## splitting of SiH2OCH3* into CH3O* and SiH2* on the TaSi2(10-12) surface with silicon as the outermost layer
harmonic transition-state theory on r²SCAN+rVV10//rev-vdW-DF2 results
remark: the same calculation in rev-vdW-DF2 missed its lab check on barriers; the surface itself rearranges
log10 kf(200 °C) in s⁻¹: 11.1
log10 kf(300 °C) in s⁻¹: 11.4
log10 kf(400 °C) in s⁻¹: 11.7

## HfI4 adsorbed on bare Cu2O(111), coverage 0.81 per nm², intact
r²SCAN+rVV10 results
remark: partly dissociated, with a bond stretched by over 18%; the surface is metastable, as it has a lower form; at best metastable, as a reacted form is lower in r2SCAN+rVV10; a bond of the surface opens
shortest I-Cu bond length between adsorbate and surface: 2.43 Å
shortest Hf-O bond length between adsorbate and surface: 1.94 Å
largest Hf-I bond length change upon adsorption: 0.618 Å

## clean (010)-oriented NiSi surface (Pnma convention, b shorter than a and c), O atom (in OH; bonded to H, and to Si of the surface; donating an H bond to O) of reacted H2O2 (split into 2 × OH (on Si)), θ = 0.89 nm⁻²
PBEsol ΔSCF on r²SCAN+rVV10 geometries results
remark: its lab check passed, but had no case like this; the thin slab distorts; the surface is metastable, as it has a lower form; other products may be lower
binding energy Eb of the oxygen 1s level with respect to the Fermi energy after calibration to one experimental line: 531.21 eV

## the aqueous oxidation of the Si-Si bond of Si(SiH3)3-SiH3 (a cluster model of silicon) by HO2⁻, 3 further explicit waters, etchant at 1 mol/L, multistep oxidation
PBE0-D3(BJ)/SMD//B3LYP-D4 results
remark: this method missed its lab check
free energy of the Si–O bond-forming transition state TS1 relative to the isolated reactants at 25 °C: 38.4 kJ/mol
Gibbs free energy of the first intermediate (bond intact) relative to the separated reactants at 25 °C: 24.0 kJ/mol
ΔG‡ of TS2 (Si–Si scission, 25 °C) measured from the separated reactants: 41.5 kJ/mol
ΔG(INT2) vs. separated reactants (bond broken, site left vacant, 25 °C): 20.9 kJ/mol
Gibbs energy of the third transition state relative to the separated reactants (Si-O forms, O-O breaks and H transfer, 25 °C): 47.3 kJ/mol
G_rel of the product complex (25 °C, reference: infinitely separated reactants): -450.3 kJ/mol

## orthorhombic Ni2Ge, DFT-r2SCAN optimised structure, b0 < a0 < c0
PBEsol + Boltzmann transport with a constant mean free path results
remark: not checked against measurements
three-axis-averaged transverse orbital Δρ/ρ(0) at Bℓ = 100 T nm (ℓ the mean free path): 1.2 %
three-axis-averaged transverse orbital Δρ/ρ(0) at Bℓ = 1000 T nm (ℓ the mean free path): 26 %
orbital LMR at B × MFP = 100 T nm (mean of three axes): 0.77 %
orbital LMR at B × MFP = 1000 T nm (mean of three axes): 16 %

## SiH3(NEt2) adsorbed on Ru(0001), with a full layer of H in fcc hollows, intact molecule, surface coverage 0.99 nm^-2
r²SCAN+rVV10 results
net QTAIM charge of the adsorbate: 0.28 e
ΔΦ: -1.05 eV

## ZrO2:La (12.5 cat%) in the monoclinic P21/c phase with compensating V_O on 3.12% of sites, film constrained in plane to the (001) net of the polar phase, biaxially strained by 0%, own lowest-energy orientation, alloy modeled by one Zr28La4O62 SQS
r²SCAN+rVV10 results
remark: not checked against measurements
εr^S (static, mean): 20.7
zero-frequency out-of-plane permittivity, strain-clamped, with the long axis along the film normal and an in-plane twofold axis: 18.1
tr(ε∞)/3: 4.79
smallest principal static relative permittivity, strain-clamped: 18.0
intermediate principal value of the clamped static dielectric tensor: 21.4
largest eigenvalue of the static dielectric tensor at fixed strain: 22.7

## bare bixbyite In2O3(111), surface In atom (bonded to 6 O; 1.1 Å below the surface's top heavy atom; one of 3 alike)
PBEsol ΔSCF on r²SCAN+rVV10 geometries results
ΔBE(In 3d5/2) vs. the substrate peak: -0.14 eV

## bare GaAs(110), intact adsorbed HfCl4, coverage 0.74 per nm²
r²SCAN on r²SCAN+rVV10 geometries results
adsorbate-induced vacuum level shift relative to the adsorbate-free surface: 0.52 eV

## a-InGaZnO (In:Ga:Zn = 1:3:2), Ga atom (bonded to 4 O at 1.80 to 1.87 Å), quenched, defect-free, sample ID 4
HSE06 on r²SCAN geometries results
remark: such values missed their lab check; a learned potential made the glass
⁷¹Ga quadrupole coupling C_Q (eQV_zz/h): -11.1 MHz

## amorphous In-Zn oxide (In:Zn = 1:1), Zn atom (bonded to 4 O; 2.60 Å from the defect) at interstitial H (charge +1; as a hydroxyl; nearest metals In at 2.6 Å, Zn at 2.6 Å, In at 2.7 Å, In at 2.9 Å and In at 3.0 Å)
r2SCAN meta-GGA results
remark: not checked against measurements; a learned potential made the glass; includes a lasting rearrangement of the glass; without the cell's charged background, about 0.2 eV higher per unit of positive charge; with the core hole its sign may differ
initial-state contribution to the Zn 1s binding energy shift from the average over Zn atoms in the defect-free film: -0.26 eV
Zn 1s binding energy shift in the initial-state approximation, relative to the same atom without the defect: 0.26 eV

## aqueous conversion of [Cd(HO2)3(H2O)2]⁻ (distorted trigonal bipyramidal, singlet, ligand bound by 3 O, protonated at O ×3) to [Cd(HO2)3(H2O)]⁻ (tetrahedral, singlet, ligand bound by 3 O, protonated at O ×3), balanced by liquid water; ligand, in any protonation state: peroxide
PBE0-D3(BJ)/SMD//B3LYP-D4 with no outer waters results
remark: not checked against measurements
change in standard Gibbs free energy at 25 °C: -1.3 kJ/mol

## gas-phase reaction ZnH(CF3) → Zn + CHF3
PBE0-D3(BJ) results
remark: not checked against measurements
one-step activation enthalpy at 298 K: 310.6 kJ/mol
Δ‡S (one step, 298 K, 1 bar): 28 J/(mol K)

## bulk solid GaF3 [R-3c], etch reaction GaF3(s) + 3 HNMe2(g) → Ga(NMe2)3(g) + 3 HF(g)
HSE06-D3(BJ)//r²SCAN+rVV10 results
remark: only r2SCAN+rVV10 has a lab check's verdict
energy change of the overall reaction per etched atom: 3.89 eV

## gas-phase dissociative electron attachment e⁻ + Nb(NtBu)(OH) → Nb(OH) + NtBu⁻
B2GP-PLYP-D3(BJ)//ωB97X-D3(BJ) results
remark: not checked against measurements; a ground state's spin is unsure
0 K thermochemical threshold energy: 5.47 eV

## Ni–Cd pair (neutral atoms, isolated), lowest state found, referenced to the free atoms
scalar-relativistic Hartree-Fock results
remark: not checked against measurements
energy relative to the separated atoms at R = 0.3 Å: 8470.2 eV
energy relative to the separated atoms at R = 0.35 Å: 5698.3 eV
energy relative to the separated atoms at R = 0.4 Å: 3962.0 eV
energy relative to the separated atoms at R = 0.45 Å: 2857.9 eV
energy relative to the separated atoms at R = 0.5 Å: 2073.2 eV
energy relative to the separated atoms at R = 0.6 Å: 1085.9 eV

## amorphous In-Ga-Zn oxide (In:Ga:Zn = 2:1:3), O atom (bonded to 1 In, 1 Ga and 1 Zn; 2.83 Å from the defect) at an O vacancy (charge +2; the missing O was bonded to 2 In, 1 Ga and 1 Zn; nearest metals In at 2.4 Å, In at 2.5 Å, Zn at 2.6 Å, Ga at 2.8 Å and Zn at 2.9 Å)
HSE06 on r²SCAN geometries results
remark: such values missed their lab check; a learned potential made the glass
¹⁷O quadrupolar coupling constant C_Q: 4.97 MHz

## Ne–Kr pair (neutral atoms, isolated), lowest electronic state found, unrestricted calculation
scalar-relativistic MP2 results
remark: unlike r2SCAN's
difference between the numbers of majority- and minority-spin electrons at 0.3 Å: 0.00

## O vacancy near the interface of SiO2 on Si-strained Si0.75Ge0.25(001), a-SiO2, distance to interface 2: 0.7 Å, site coordination: 2 Si, EF = E_VBM(Si0.75Ge0.25), reference: O2 molecule
HISS results
remark: one site in one model; not checked against measurements
ΔEf, charge state +2: 7.73 eV
ΔEf, charge state +1: 7.54 eV
ΔEf, charge state 0: 6.03 eV

## gaseous CH2CHCHCH2, 10 Pa in a N2 background of 100 Pa
unimolecular rate theory on ωB97M(2)//PBE0-D3(BJ) results
remark: the same calculation in ωB97M-V missed its lab check on main-group rates; faster routes may be missing
log10 of the upper limit to the total single-step unimolecular decomposition rate in s⁻¹ at 100 °C: -41.7
log10 of the upper limit to the total single-step unimolecular decomposition rate in s⁻¹ at 200 °C: -29.2
log10 of the upper limit to the total single-step unimolecular decomposition rate in s⁻¹ at 300 °C: -21.0
log10 of the upper limit to the total single-step unimolecular decomposition rate in s⁻¹ at 400 °C: -15.2

## OH-terminated amorphous HfO2 (6.7 OH nm⁻²), reaction O-H* + HfCp(NMe2)3 → O-Hf(C5H5)(NMe2)2* + HNMe2 (HfCp(NMe2)3 = (cyclopentadienyl)tris(dimethylamido)hafnium) at a full inhibitor layer of butylamine (bound by BuNH2 + OH* → C4H10N* + H2O; 4.2 per nm²), in-plane cell area 1.19 nm²
HSE06-D3(BJ)//r²SCAN+rVV10 results
remark: not checked against measurements; a spectator ligand has slipped on or left its metal; a surface atom is drawn up, over an unknown barrier; one patch of a glass that a learned potential made
ΔE_rxn (separated reactants → adsorbed products): 2.21 eV

## the aqueous equilibrium [Ta(HPO4)(OH)3(H2O)2] ⇌ [Ta(HPO4)(OH)4(H2O)]⁻ + H⁺, ligand, in any protonation state: phosphate
LC-ωPBE-D3(BJ)/SMD//B3LYP-D4 with no outer waters and a literature proton hydration energy results
remark: the same calculation in ωB97M-V/SMD missed its lab check; the method's mean absolute error on like measurements is 4.1 log units
acid ionization constant (pK_a) at 25 °C: 2.2

## Al(iPr-amd)Cl2* on the mixed Al/Ni termination of NiAl(110), iPr-amd: N,N'-diisopropylacetamidinate
rev-vdW-DF2 results
minimum adsorbate–surface Al–Ni distance: 2.31 Å
shortest bond from adsorbate Al to surface Al: 3.02 Å
minimum adsorbate–surface N–Al distance: 2.03 Å
minimum adsorbate–surface Cl–Al distance: 2.58 Å
r_max(C–C), adsorbate-internal bonds: 1.53 Å
r(Al–N) within the adsorbate: 1.89 Å

## low-density amorphous InGaZnO4 (5.53 g/cm³), O atom (bonded to 2 In and 1 Ga; 2.93 Å from the defect) at an O vacancy (charge 0; the missing O was bonded to 1 In, 1 Ga and 1 Zn; nearest metals Zn at 1.4 Å, Ga at 1.7 Å, In at 1.9 Å, Zn at 2.8 Å and Zn at 3.4 Å)
r2SCAN meta-GGA results
remark: such values missed their lab check; a learned potential made the glass
¹⁷O quadrupolar coupling constant C_Q: 5.73 MHz
asymmetry parameter η of the electric field gradient tensor: 0.71

## otherwise hydrogen-covered germanium (110) face, band of the Ge-Si stretch of SiH3 bonded to Ge (one mode per cell) at the reacting site after the step SiH4(g) → SiH3* + H* (at two bonded surface atoms (bare Ge and bare Ge)), 1.4 nm² per periodic cell
rev-vdW-DF2 results
remark: not checked against measurements; the product may have lower forms
IR intensity per cell from the dynamic dipole normal to the surface: 0.0 km/mol

## reaction Ta(N(CH3)2)2(NH3)* → Ta(N(CH3)2)2(NH2)* + H* on N-terminated ε-TaN(10-11)
rev-vdW-DF2 results
remark: this method puts whole depositions too far uphill
reaction energy relative to isolated adsorbed species, without coadsorbate interactions: -1.19 eV

## wurtzite GaN [P63mc], Sc on Ga's site next to a vacancy of N, net spin 1 μB at charge +2 and 0 μB at charge +1
r²SCAN + one-dimensional multiphonon theory with HSE06 coupling results
remark: one charge would lose its carrier to a band; other routes probably dominate; such values missed their lab check badly, and real capture can be far faster
electron capture cross section by direct multiphonon emission at room temperature for the defect in charge state +2: 1.2e-21 cm²

## gas-phase dissociation IrCp(CO)(py)⁺ → IrCp(CO) + pyridine⁺, py: pyridine
ωB97M-V//ωB97X-D3(BJ) results
remark: not checked against measurements; a ground state's spin is unsure
energy of dissociation at 0 K: 5.09 eV

## the 180° domain wall on (100) in polar orthorhombic (Pca21) ZrO2, with the tetragonal pattern reversed and the polar layers in register, strained across the polar axis by -1.5% along a and 0% along b
r2SCAN meta-GGA results
remark: not checked against measurements
areal energy density of the domain wall: 224.7 mJ/m²
barrier for the whole domain wall to move one step, with oxygen crossing the cation plane: 25.0 mJ/m²
polarization change across the domain wall, with oxygen crossing the cation plane: 134.2 μC/cm²

## electron-attachment-induced CO loss from gas-phase Rh(CO)3(NO) giving Rh(CO)2(NO)⁻
ωB97M-V//ωB97X-D3(BJ) results
remark: not checked against measurements; the double hybrid and the other functionals disagree
0 K thermochemical threshold energy: -1.05 eV

## all-amorphous HfO2-on-InGa3Zn2O8 stack, In atom (bonded to 7 O at 2.16 to 2.44 Å; 2.4 Å into the amorphous InGa3Zn2O8 from the interface) in a stack
PBEsol ΔSCF on HSE06 geometries results
remark: atoms' shifts narrowly missed their lab check; one small model of the interface
In 3d CLS vs. mean BE inside a-InGa3Zn2O8: 0.13 eV
initial-state contribution to the In 3d core-level shift relative to the mean line inside the amorphous InGa3Zn2O8: 0.17 eV
electronic relaxation contribution to the In 3d BE shift from the average over interior indium atoms of the amorphous InGa3Zn2O8: -0.04 eV

## bare Mo(110) surface, surface Mo atom (bonded to 10 Mo, and to N of the adsorbate; 0.1 Å above the adsorbate-free surface's top heavy atom) beside reacted N2O (split into N2 (on Mo) and O (on Mo)), θ = 0.89 nm⁻²
RPBE ΔSCF on r²SCAN+rVV10 geometries results
remark: other products may be lower
binding energy Eb of the molybdenum 3d5/2 level with respect to the Fermi energy after calibration to one experimental line: 227.89 eV
ΔBE(Mo 3d5/2) vs. the substrate peak: -0.01 eV